P in fcc Ir (at the Σ7 (321)[-111] STGB), areal solute density 1.21 atoms/nm²
functional: DFT-PBEsol
remark: the same calculation in r2SCAN missed its lab check
strongest-binding-site segregation energy, relative to the most stable site in bulk Ir (negative if bound): -1.94 eV